HSE06 run on zircon-type hafnium orthosilicate, manganese substitutional on hafnium (Mn_Hf), charge +1, spin 2, about Cs symmetry, nucleus: O with 1 Si at 1.65 Å, 1 Mn at 1.90 Å and 1 Hf at 2.38 Å, 1.9 Å from the atom with the most spin (remark: the ground state is unsure) finished: a_iso(¹⁷O) = 1.61 MHz, A_dip(¹⁷O) (A∥ = A_iso + 2A_dip) = 2.68 MHz, ¹⁷O quadrupole coupling constant = -5.50 MHz, η = 0.85, spin-up minus spin-down electron count in the atom's Voronoi cell = 0.000 electrons, s-projected spin magnetization within the atom's PAW sphere = -0.001 electrons
PBEsol ΔSCF on r2SCAN+rVV10 geometries run on bare m-HfO₂(-111) surface, C atom (in C2H5; bonded to 3 H and C) of the adsorbed product of the step GaEt3 → GaEt2* + Et*, adsorbate coverage of 0.76 per nm² (remark: not checked against measurements; the product may have lower forms) finished: C 1s binding energy shift relative to C bonded to 3 H and C in gas-phase GaEt3 = -1.02 eV
HSE06 on r2SCAN geometries run on interstitial Rh in a-C:H (36 at.% H), averaged over cells with only the lowest-energy site of each counted (remark: not checked against measurements; the glass is a bond-switching model) finished: (+1/0) CTL above the VBM = 0.28 eV, acceptor ionization energy (0/−1) = 2.40 eV
r2SCAN run on amorphous In-Ga-Zn oxide (In:Ga:Zn = 1:3:6), Zn atom (bonded to 4 O and 1 H; to 5 O without the defect; 1.91 Å from the defect) at interstitial H (charge -1; as H on metal; nearest metals Zn at 1.7 Å, Zn at 1.9 Å, Zn at 2.0 Å, Zn at 3.1 Å and Zn at 3.4 Å) (remark: such values missed their lab check; a learned potential made the glass; usually not the lowest form at this charge; includes a lasting rearrangement of the glass) finished: ⁶⁷Zn C_Q = -23.2 MHz, quadrupole asymmetry parameter η = 0.84
PBEsol on HSE06 geometries run on wurtzite AlN (P63mc), Mg on Al's site next to Sc on Al's site, charge 0, spin 1/2, about Cs symmetry, nucleus: Al with 4 N at 1.87 to 1.91 Å, 1.91 Å from the atom with the most spin, mean of 2 alike finished: ²⁷Al nuclear quadrupole coupling constant (NQCC) = 4.59 MHz, spin-up minus spin-down electron count in the atom's Voronoi cell = 0.000 electrons
PBE0-D3(BJ)/SMD//B3LYP-D4 run on Si-Si oxidation in SiH(OH)₂-SiH₃ (Si cluster model) by aqueous H₂O₂ + NH₃, stepwise oxidation mechanism, with 3 additional explicit waters, etchant as a preformed complex at 1 M (remark: this method missed its lab check) finished: maximum Gibbs energy rise from the reactants or any minimum to a later transition state at 25 °C = 42.4 kJ mol⁻¹, log10 k (Eyring, per bond, k in s⁻¹, 25 °C, 1 M preassociated etchant) = 5.4
r2SCAN with half a core hole run on amorphous Ga-Zn oxide (Ga:Zn = 5:1), O atom (neighbours Ga at 1.89 Å (which has 4 O), Ga at 1.92 Å (4 O), Ga at 1.97 Å (6 O), Zn at 2.07 Å (6 O)), defect-free, quenched sample 3, 1 eV broadening, energy scale calibrated to ZnO's measured peak (remark: such values missed their lab check; a learned potential made the glass) finished: oxygen K-edge XAS onset (0.25 Mb cross-section threshold) = 533.57 eV, center of mass of the O K-edge XAS spectrum between 528 and 548 eV = 539.59 eV, photon energy of the 1st of 3 absorption maxima at the oxygen K edge = 535.8 eV, O K-edge NEXAFS peak energy (2nd peak out of 3) = 539.5 eV, O K-edge XAS peak energy E_peak (3rd of 3) = 543.4 eV
HSE06 on r2SCAN geometries run on Ti-substituted ZnO (P63mc, Zn-site dopant fraction 6.25%, dopant concentration 2.6×10²¹ cm⁻³), periodic neutral dopants, r2SCAN lattice of the undoped material, dopant site symmetry m, SOC not included (remark: not checked against measurements; another form is close in energy, and other methods may prefer it) finished: penetration of the Fermi level into the conduction band of the impurity-free host with as many electrons in a uniform positive background = 1.854 eV
PW6B95-D3(BJ)//ωB97X-D3(BJ) (ωB97X-V for some structures) run on product complex for the gas-phase ligand-exchange reaction MoH₂Cl₃ + AlH₃ → MoH₃Cl₂ + AlH₂Cl, spin doublet (remark: not checked against measurements) finished: ΔH_298 with respect to the isolated reactants = -195.5 kJ mol⁻¹
PBEsol (partly with r2SCAN force constants) + T-matrix and Boltzmann transport run on alpha-gallia, chromium substitutional on gallium (Cr_Ga), neutral charge state, spin moment 3 μB, defect density 1×10²⁰ cm⁻³, within the RTA at 300 K (remark: the same calculation in r2SCAN missed its lab check; leaves out scattering by the defect's spin or reorientation) finished: ν at 50% cumulative κL = 2.5 THz, phonon MFP Λ at κ_cum/κL = 50% = 67 nm
PBEsol on HSE06 geometries run on corundum (aluminium oxide), zirconium substitutional on aluminum neighboring a gallium substitutional on aluminum (Zr_Al–Ga_Al), charge 0, spin 1/2, about C1 symmetry, nucleus: Al with 6 O at 1.84 to 2.01 Å, 3.5 Å from the atom with the most spin (remark: this charge is never the stable one) finished: ²⁷Al nuclear quadrupole coupling constant (NQCC) = -5.84 MHz, spin-up minus spin-down electron count in the atom's Voronoi cell = 0.006 electrons
TASK run on V_O complex with 2 N replacing 2 neighboring O, near the a-Al₂O₃/a-InGaZnO₄ interface, within non-crystalline InGaZnO₄, 0.2 Å from interface no. 1 (remark: one site in one model; involves a charge at which two N have bonded as N2 or its anion; the defect moves or rebonds away from this site; includes a wider rearrangement of the stack; an unsure charge correction; its depth differs with its charge; the same calculation in HSE06 missed its lab check) finished: Et − Ev (+6/+5), a-InGaZnO₄ = 0.98 eV, Et − Ev (+5/+4), a-InGaZnO₄ = 1.17 eV, Et − Ev (+4/+3), a-InGaZnO₄ = 1.57 eV
PBE0-D3(BJ)/SMD//B3LYP-D4 run on Ga(OH)₂(H₂O)-SbH₂ + H₂O₂ reaction in water (Ga–Sb bond oxidation, cluster model of GaSb), stepwise oxidative pathway, 1 M etchant, 3 added explicit waters (remark: this method missed its lab check; the change with temperature is unreliable; B3LYP-D4 and ωB97M-V disagree, so the saddle may be misplaced; the metal has fewer neighbors than in many solids, so may react far more easily than its film; the metal may hold too few waters; ωB97M-V's barriers on metals are below measured ones) finished: log10 of the per-bond transition state theory rate in s⁻¹ at 80 °C in 1 M etchant = -1.0
r2SCAN run on amorphous Ga-Zn-O with Ga:Zn = 2:1, Zn atom (bonded to 5 O; to 4 O without the defect; 2.36 Å from the defect) at interstitial H (charge +1; as a hydroxyl; nearest metals Zn at 2.4 Å, Ga at 2.4 Å, Ga at 2.5 Å, Zn at 2.6 Å and Ga at 2.7 Å) (remark: not checked against measurements; a learned potential made the glass; without the cell's charged background, about 0.2 eV higher per unit of positive charge; with the core hole its sign may differ) finished: initial-state zinc 1s core-electron binding energy minus its mean value in the film without defects = -0.04 eV, initial-state contribution to the Zn 1s binding energy shift, referenced to the same atom with no defect present = 0.23 eV
r2SCAN run on amorphous phase of In-Ga-Zn-O with 1:1:4 cation stoichiometry, O atom (bonded to 1 In, 1 Ga and 2 Zn; 3.22 Å from the defect) at an O vacancy (charge 0; the missing O was bonded to 2 Ga and 2 Zn; nearest metals Ga at 1.5 Å, Ga at 1.6 Å, Zn at 2.5 Å, Zn at 2.8 Å and Zn at 3.3 Å) (remark: such values missed their lab check; a learned potential made the glass; includes a lasting rearrangement of the glass) finished: NQCC C_Q for ¹⁷O = -2.88 MHz, quadrupole asymmetry parameter η = 0.55
rev-vdW-DF2 run on β-Si₃N₄(0001) with NH₂ and NH coverages of 6.0 and 6.0 nm⁻², band of the antisymmetric N-H stretch of weakly hydrogen-bonded NH2 bonded to Si (3 modes per cell) at the reacting site before the step N-H* + Mo(NtBu)2(NMe2)2 → N-Mo(NtBu)2(NMe2)* + HNMe2, computational cell 1.5 nm² in area (remark: such values missed their lab check in r2SCAN+rVV10) finished: intensity-weighted band center in the harmonic approximation = 3491 cm⁻¹